Calculated properties

When RP-phase Sr5Ti4O13 with 2 Ca_Sr per 2 f.u. (lowest arrangement found, stress-free, space group Cc, the ideal Ruddlesden-Popper cell's axes a ≤ b, single domain at 0 K and fixed strain) is calculated with r2SCAN+rVV10 with PBEsol's Born charges and ε∞ (remark: this method missed its lab check; the cell is polar, so this may be a frozen ferroelectric's response), the large-signal ε_r (E ∥ b, ±1 MV/cm) is 141, the change in b-axis polarization from 0 to 1 MV/cm, for the stiffer sign of the field is 11.71 μC/cm², the energy storage density at 1 MV/cm along b, in the stiffer direction is 4.59 J/cm³, the induced dipole moment per unit volume at 1 MV/cm along the dielectrically softer sense of b is 13.08 μC/cm² and the energy-storage density W at E = 1 MV/cm (E ∥ b, softer polarity) is 5.45 J/cm³.
We ran r2SCAN+rVV10 with PBEsol's Born charges and ε∞ on perovskite-phase SrTiO3 with Na occupying 2 of the Sr sites and Nb occupying 2 of the Ti sites in 8 formula units (one SQS supercell relaxed to zero stress, P1 symmetry, a_pc ≤ b_pc ≤ c_pc, monodomain, fixed-strain response at T = 0 K) (remark: this method missed its lab check; functionals give different space groups; seems to include a switch that may be irreversible; the cell is polar, so this may be a frozen ferroelectric's response; omits the quantum motion that keeps real SrTiO3 non-polar) and found that its relative permittivity ε_r in the a direction from the D–E chord between ±1 MV/cm is 229, its induced dipole moment per unit volume along a at 1 MV/cm (stiffer bias polarity) is 12.33 μC/cm² and its W_st (1 MV/cm, E ∥ a, stiffer sense) is 4.72 J/cm³.
We ran r2SCAN+rVV10 with PBEsol's Born charges and ε∞ on rock-salt-structured SrO with Sr-site Ba substitution (8 in 16 f.u.) (one SQS supercell relaxed to zero stress, P1 symmetry, a_pc ≤ b_pc ≤ c_pc, monodomain, fixed-strain response at T = 0 K) (remark: not checked against measurements) and found that its relative permittivity ε_r in the a direction from the D–E chord between ±1 MV/cm is 40.9, its induced dipole moment per unit volume along a at 1 MV/cm (stiffer bias polarity) is 3.50 μC/cm², its W_st (1 MV/cm, E ∥ a, stiffer sense) is 1.71 J/cm³, its ΔP_a at E = 1 MV/cm (softer polarity) is 3.57 μC/cm² and its capacitive energy density at an a-axis electric field of 1 MV/cm with the softer polarity is 1.75 J/cm³.
When perovskite KNbO3 ((111) film at 0% biaxial strain, space group R3m, pseudocubic axes a ≤ b ≤ c, single domain at 0 K and fixed strain) is calculated with DFT (LDA) (remark: the same calculation in r2SCAN+rVV10 missed its lab check; functionals give different space groups; seems to include a switch that may be irreversible; the cell is polar, so this may be a frozen ferroelectric's response), the large-signal ε_r (E ⊥ film plane, ±1 MV/cm) is 197, the out-of-plane ΔP at 1 MV/cm (stiffer polarity) is 9.10 μC/cm² and the out-of-plane W_st at 1 MV/cm (stiffer field polarity) is 4.96 J/cm³.
When a TiO2/SnO2 superlattice (anatase structure, (100) orientation) (2 and 1 cation planes in turn, stress-free, space group Imma, the ideal anatase cell's axes, single domain at 0 K and fixed strain) is calculated with DFT-PBEsol (remark: the same calculation in r2SCAN+rVV10 missed its lab check), the effective dielectric permittivity across the layers for a field swing of ±1 MV/cm is 40.5, the dielectric polarisation induced along the layer normal by a 1 MV cm⁻¹ field is 3.50 μC/cm² and the energy storage density (ESD) for a cross-plane field of 1 MV/cm is 1.75 J/cm³.
We ran DFT-PBEsol on perovskite BaTiO3 with 4 K on the Ba site and 4 Ta on the Ti site in 8 formula units (one quasi-random supercell, σ = 0, SG Cc, pseudocubic setting a ≤ b ≤ c, one domain, 0 K, clamped (constant strain)) (remark: the same calculation in r2SCAN+rVV10 missed its lab check; the cell is polar, so this may be a frozen ferroelectric's response) and found that its relative permittivity ε_r in the a direction from the D–E chord between ±1 MV/cm is 111, its induced dipole moment per unit volume along a at 1 MV/cm (stiffer bias polarity) is 7.21 μC/cm², its W_st (1 MV/cm, E ∥ a, stiffer sense) is 3.19 J/cm³, its ΔP_a at E = 1 MV/cm (softer polarity) is 12.19 μC/cm² and its capacitive energy density at an a-axis electric field of 1 MV/cm with the softer polarity is 5.12 J/cm³.
When (La, Li) co-doped SrHfO3 perovskite (1 La and 1 Li on Sr sites per 8 f.u.) (lowest-energy config. found, stress = 0, SG Pm, pseudocubic a ≤ b ≤ c, single domain, 0 K, const. strain) is calculated with DFT-PBEsol (remark: not checked against measurements), the relative permittivity ε_r in the a direction from the D–E chord between ±1 MV/cm is 35.1, the induced dipole moment per unit volume along a at 1 MV/cm (stiffer bias polarity) is 3.01 μC/cm², the W_st (1 MV/cm, E ∥ a, stiffer sense) is 1.50 J/cm³, the ΔP_a at E = 1 MV/cm (softer polarity) is 3.03 μC/cm² and the capacitive energy density at an a-axis electric field of 1 MV/cm with the softer polarity is 1.52 J/cm³.
When perovskite-phase BaZrO3 with Na occupying 1 of the Ba sites and F occupying 1 of the O sites in 8 formula units (most favourable arrangement found, vanishing stress tensor, Amm2, pseudocubic setting a ≤ b ≤ c, single domain at 0 K, mechanically clamped) is calculated with DFT (LDA) (remark: not checked against measurements; its symmetry isn't settled), the large-signal ε_r (E ∥ b, ±1 MV/cm) is 73.7, the change in b-axis polarization from 0 to 1 MV/cm, for the stiffer sign of the field is 4.94 μC/cm², the energy storage density at 1 MV/cm along b, in the stiffer direction is 1.78 J/cm³, the induced dipole moment per unit volume at 1 MV/cm along the dielectrically softer sense of b is 7.93 μC/cm² and the energy-storage density W at E = 1 MV/cm (E ∥ b, softer polarity) is 1.92 J/cm³.
When the Ruddlesden–Popper (RP) compound Ba4Ti3O10 ((001) film at +2% biaxial strain, space group Fmm2, the ideal Ruddlesden-Popper cell's axes a ≤ b, single domain at 0 K and fixed strain) is calculated with r2SCAN+rVV10 with PBEsol's Born charges and ε∞ (remark: this method missed its lab check), the large-signal ε_r (E ⊥ film plane, ±1 MV/cm) is 28.7, the P_ind normal to the film (E = 1 MV/cm) is 2.46 μC/cm² and the dielectric energy storage density under a field of 1 MV/cm perpendicular to the film is 1.23 J/cm³.
When a TiO2/SiO2 superlattice (anatase structure, (100) orientation) (2 and 2 cation planes in turn, stress-free, space group P2/m, the ideal anatase cell's axes, single domain at 0 K and fixed strain) is calculated with r2SCAN+rVV10 with PBEsol's Born charges and ε∞ (remark: this method missed its lab check), the effective dielectric permittivity across the layers for a field swing of ±1 MV/cm is 11.8, the dielectric polarisation induced along the layer normal by a 1 MV cm⁻¹ field is 0.95 μC/cm² and the energy storage density (ESD) for a cross-plane field of 1 MV/cm is 0.48 J/cm³.
We ran DFT (LDA) on a perovskite BaZrO3 supercell of 8 formula units with 2 Zr replaced by Al and 1 O removed (most favourable arrangement found, vanishing stress tensor, Amm2, pseudocubic setting a ≤ b ≤ c, single domain at 0 K, mechanically clamped) (remark: not checked against measurements) and found that its effective k value along c over ±1 MV/cm is 48.5, its induced polarization along c at 1 MV/cm is 4.21 μC/cm² and its W_st (1 MV/cm, E ∥ c) is 2.08 J/cm³.
We ran r2SCAN+rVV10 with PBEsol's Born charges and ε∞ on anatase TiO2 with 1 Ga for Ti and 1 V for Ti in 16 formula units (lowest arrangement found, stress-free, space group P1, the ideal anatase cell's axes a ≤ b, single domain at 0 K and fixed strain) (remark: this method missed its lab check; the cell is polar, so this may be a frozen ferroelectric's response) and found that its relative permittivity ε_r in the a direction from the D–E chord between ±1 MV/cm is 54.9, its induced dipole moment per unit volume along a at 1 MV/cm (stiffer bias polarity) is 4.46 μC/cm², its W_st (1 MV/cm, E ∥ a, stiffer sense) is 2.21 J/cm³, its ΔP_a at E = 1 MV/cm (softer polarity) is 5.09 μC/cm² and its capacitive energy density at an a-axis electric field of 1 MV/cm with the softer polarity is 2.68 J/cm³.
We ran DFT (LDA) on anatase-phase TiO2 with 1 Bi substituted for Ti and 1 H inserted interstitially in a cell of 16 formula units (lowest-energy configuration found, zero stress, SG Pm, ideal anatase axes a ≤ b, single-domain, 0 K, strain held fixed) (remark: the same calculation in r2SCAN+rVV10 missed its lab check) and found that its large-signal ε_r (E ∥ b, ±1 MV/cm) is 48.2, its field-induced polarization along b at 1 MV/cm is 4.18 μC/cm² and its charged energy density for a b-axis field of 1 MV/cm is 2.07 J/cm³.
When perovskite SrHfO3 with 2 Bi substituting for Sr and 1 Sr vacancy per 8 formula units (lowest-energy config. found, stress = 0, SG Pm, pseudocubic a ≤ b ≤ c, single domain, 0 K, const. strain) is calculated with DFT-PBEsol (remark: not checked against measurements; the cell is polar, so this may be a frozen ferroelectric's response), the relative permittivity ε_r in the a direction from the D–E chord between ±1 MV/cm is 43.9, the induced dipole moment per unit volume along a at 1 MV/cm is 3.80 μC/cm² and the energy stored per unit volume at 1 MV/cm in the a direction is 1.91 J/cm³.
We ran DFT-PBEsol on RP-phase Sr5Ti4O13 with 2 Ba_Sr per 2 f.u. (lowest arrangement found, stress-free, space group Cc, the ideal Ruddlesden-Popper cell's axes a ≤ b, single domain at 0 K and fixed strain) (remark: the same calculation in r2SCAN+rVV10 missed its lab check; functionals disagree on whether it's polar; seems to include a switch that may be irreversible; the cell is polar, so this may be a frozen ferroelectric's response) and found that its large-signal ε_r (E ∥ b, ±1 MV/cm) is 210, its change in b-axis polarization from 0 to 1 MV/cm, for the stiffer sign of the field is 11.00 μC/cm², its energy storage density at 1 MV/cm along b, in the stiffer direction is 4.35 J/cm³, its induced dipole moment per unit volume at 1 MV/cm along the dielectrically softer sense of b is 25.95 μC/cm² and its energy-storage density W at E = 1 MV/cm (E ∥ b, softer polarity) is 4.19 J/cm³.
When perovskite BaTiO3 with 1 Mg for Ti and 1 W for Ti in 8 formula units (lowest arrangement found, stress-free, space group Cm, pseudocubic axes a ≤ b ≤ c, single domain at 0 K and fixed strain) is calculated with r2SCAN+rVV10 with PBEsol's Born charges and ε∞ (remark: this method missed its lab check; seems to include a switch that may be irreversible; the cell is polar, so this may be a frozen ferroelectric's response), the large-signal ε_r (E ∥ b, ±1 MV/cm) is 128, the change in b-axis polarization from 0 to 1 MV/cm, for the stiffer sign of the field is 5.10 μC/cm², the energy storage density at 1 MV/cm along b, in the stiffer direction is 2.28 J/cm³, the induced dipole moment per unit volume at 1 MV/cm along the dielectrically softer sense of b is 17.45 μC/cm² and the energy-storage density W at E = 1 MV/cm (E ∥ b, softer polarity) is 5.76 J/cm³.
When the Ruddlesden–Popper (RP) compound Ba4Hf3O10 ((001) film at +2% biaxial strain, space group Cmce, the ideal Ruddlesden-Popper cell's axes a ≤ b, single domain at 0 K and fixed strain) is calculated with DFT-PBEsol (remark: not checked against measurements; functionals give different space groups), the large-signal ε_r (E ⊥ film plane, ±1 MV/cm) is 23.3, the P_ind normal to the film (E = 1 MV/cm) is 1.97 μC/cm² and the dielectric energy storage density under a field of 1 MV/cm perpendicular to the film is 0.99 J/cm³.
We ran DFT (LDA) on Hf-doped rock-salt MgO with 2 Mg vacancies (2 Hf for Mg in 16 formula units) (minimum-energy arrangement found, unstressed, SG C2/m, axes of the pseudocubic cell labeled a ≤ b ≤ c, single domain, T = 0 K, fixed strain) (remark: not checked against measurements; r2SCAN+rVV10 misses the rise in permittivity seen in real (Be,Mg)O films) and found that its effective k value along c over ±1 MV/cm is 13.2, its induced polarization along c at 1 MV/cm is 1.08 μC/cm² and its W_st (1 MV/cm, E ∥ c) is 0.54 J/cm³.
When rutile-structured TiO2 with Gd-for-Ti and F-for-O substitutions (1 and 1, respectively, per 16-f.u. supercell) (lowest-energy configuration found, relaxed at zero stress, space group Cm, ideal rutile axes a ≤ b, single domain, clamped, 0 K) is calculated with DFT-PBEsol (remark: the same calculation in r2SCAN+rVV10 missed its lab check; the rutile cell can't hold a distortion that may lower it; the cell is polar, so this may be a frozen ferroelectric's response; undoped rutile TiO2 comes out much too soft), the effective k value along c over ±1 MV/cm is 252, the induced polarization along c at 1 MV/cm is 22.24 μC/cm² and the W_st (1 MV/cm, E ∥ c) is 10.90 J/cm³.
When rutile-structured TiO2 with Ti-site co-substitution of 1 Sr and 2 Ta per 16-f.u. supercell (most stable configuration found, fully relaxed cell, P1 symmetry, parent rutile axes a ≤ b, monodomain response at 0 K and fixed strain) is calculated with DFT-PBEsol (remark: the same calculation in r2SCAN+rVV10 missed its lab check; the rutile cell can't hold a distortion that may lower it; the field probably drives it into or near another form; the cell is polar, so this may be a frozen ferroelectric's response; undoped rutile TiO2 comes out much too soft), the effective k value along c over ±1 MV/cm is 246, the electric polarisation induced by a 1 MV/cm field in the less polarisable sense of the c axis is 16.57 μC/cm², the volumetric energy density stored at a c-axis bias of 1 MV/cm of the stiffer polarity is 7.95 J/cm³, the field-induced polarisation along c at 1 MV/cm, softer sense is 26.80 μC/cm² and the energy stored per unit volume at 1 MV/cm with the field along c in the more easily polarised sense is 15.96 J/cm³.
We ran DFT-PBEsol on perovskite BaZrO3 with 1 Ba vacancy and 1 O vacancy in 8 formula units (lowest arrangement found, stress-free, space group Amm2, pseudocubic axes a ≤ b ≤ c, single domain at 0 K and fixed strain) (remark: not checked against measurements) and found that its effective k value along c over ±1 MV/cm is 42.4, its induced polarization along c at 1 MV/cm is 3.67 μC/cm² and its W_st (1 MV/cm, E ∥ c) is 1.82 J/cm³.
We ran r2SCAN+rVV10 with PBEsol's Born charges and ε∞ on perovskite-phase SrTiO3 with Ba occupying 4 of the Sr sites and Hf occupying 4 of the Ti sites in 8 formula units (one quasi-random supercell, σ = 0, SG Cc, pseudocubic setting a ≤ b ≤ c, one domain, 0 K, clamped (constant strain)) (remark: this method missed its lab check; omits the quantum motion that keeps real SrTiO3 non-polar) and found that its relative permittivity ε_r in the a direction from the D–E chord between ±1 MV/cm is 55.5, its induced dipole moment per unit volume along a at 1 MV/cm (stiffer bias polarity) is 4.51 μC/cm², its W_st (1 MV/cm, E ∥ a, stiffer sense) is 2.20 J/cm³, its ΔP_a at E = 1 MV/cm (softer polarity) is 5.15 μC/cm² and its capacitive energy density at an a-axis electric field of 1 MV/cm with the softer polarity is 2.64 J/cm³.
We ran DFT-PBEsol on a (110) superlattice of perovskite BaTiO3 and CaTiO3 (1 and 1 cation planes in turn, stress-free, space group Amm2, pseudocubic axes a ≤ b, single domain at 0 K and fixed strain) (remark: the same calculation in r2SCAN+rVV10 missed its lab check; functionals give different forms of the perovskite cell; the cell is polar, so this may be a frozen ferroelectric's response) and found that its effective dielectric permittivity across the layers for a field swing of ±1 MV/cm is 33.2, its induced P at 1 MV/cm across the layers, stiffer sense is 2.80 μC/cm², its energy storage density at E = 1 MV/cm perpendicular to the layers, stiffer sense of the field is 1.39 J/cm³, its polarization induced by 1 MV/cm normal to the layers, in the softer sense is 2.89 μC/cm² and its energy density stored at 1 MV/cm normal to the layers, in the softer sense is 1.46 J/cm³.
We ran r2SCAN+rVV10 with PBEsol's Born charges and ε∞ on Sr-site-substituted SrTiO3 in the perovskite structure (4 Ba per 8 f.u.) (one quasi-random cell, (111) film at -2% biaxial strain, space group Cc, pseudocubic axes a ≤ b ≤ c, single domain at 0 K and fixed strain) (remark: this method missed its lab check; functionals disagree on whether it's polar; for one orientation of the dopants; seems to include a switch that may be irreversible; the cell is polar, so this may be a frozen ferroelectric's response; omits the quantum motion that keeps real SrTiO3 non-polar) and found that its large-signal ε_r (E ⊥ film plane, ±1 MV/cm) is 333, its out-of-plane ΔP at 1 MV/cm (stiffer polarity) is 8.40 μC/cm² and its out-of-plane W_st at 1 MV/cm (stiffer field polarity) is 3.71 J/cm³.
When anatase TiO2 with 1 In for Ti and 1 V for Ti in 16 formula units (lowest arrangement found, stress-free, space group P1, the ideal anatase cell's axes a ≤ b, single domain at 0 K and fixed strain) is calculated with DFT (LDA) (remark: the same calculation in r2SCAN+rVV10 missed its lab check; seems to include a switch that may be irreversible; the cell is polar, so this may be a frozen ferroelectric's response), the relative permittivity ε_r in the a direction from the D–E chord between ±1 MV/cm is 98.1, the induced dipole moment per unit volume along a at 1 MV/cm (stiffer bias polarity) is 5.29 μC/cm², the W_st (1 MV/cm, E ∥ a, stiffer sense) is 2.49 J/cm³, the ΔP_a at E = 1 MV/cm (softer polarity) is 11.91 μC/cm² and the capacitive energy density at an a-axis electric field of 1 MV/cm with the softer polarity is 3.10 J/cm³.
We ran DFT-PBEsol on perovskite SrTiO3 with 4 Pb for Sr in 8 formula units (one quasi-random cell, stress-free, space group P42mc, pseudocubic axes a ≤ b ≤ c, single domain at 0 K and fixed strain) (remark: the same calculation in r2SCAN+rVV10 missed its lab check; the cell is polar, so this may be a frozen ferroelectric's response; omits the quantum motion that keeps real SrTiO3 non-polar) and found that its large-signal ε_r (E ∥ b, ±1 MV/cm) is 169, its field-induced polarization along b at 1 MV/cm is 14.88 μC/cm² and its charged energy density for a b-axis field of 1 MV/cm is 7.05 J/cm³.
When rock-salt MgO with 2 Al for Mg and 2 Li for Mg in 16 formula units (lowest arrangement found, stress-free, space group P4/mmm, pseudocubic axes a ≤ b ≤ c, single domain at 0 K and fixed strain) is calculated with r2SCAN+rVV10 with PBEsol's Born charges and ε∞ (remark: not checked against measurements; r2SCAN+rVV10 misses the rise in permittivity seen in real (Be,Mg)O films), the relative permittivity ε_r in the a direction from the D–E chord between ±1 MV/cm is 15.8, the induced dipole moment per unit volume along a at 1 MV/cm is 1.31 μC/cm² and the energy stored per unit volume at 1 MV/cm in the a direction is 0.65 J/cm³.